compound	space group	method	E_f [eV atom⁻¹]
Mo2WO9	Cmmm	PBE	-1.94